## Si3H8 on Si-terminated TaSi2(10-12) with 7.9 preadsorbed CH3O per nm², cell cross-section 1.53 nm^2
RPBE//rev-vdW-DF2 results
remark: the layer has a lower arrangement that the search missed; the search may have missed a lower arrangement of the layer; may include a further rebuilding of the surface; a rough estimate, and no saddle; the path's top lies elsewhere
barrier to passage of the molecule through the surface layer, measured from the gas phase: 3.65 eV

## SiH2I2* on Co/Si-terminated CoSi(100) precovered with 8.5 Cl*/nm², cell cross-section 1.17 nm^2
optB88-vdW//rev-vdW-DF2 results
remark: a rough estimate, and no saddle
barrier to passage of the molecule through the surface layer, measured from the gas phase: 1.03 eV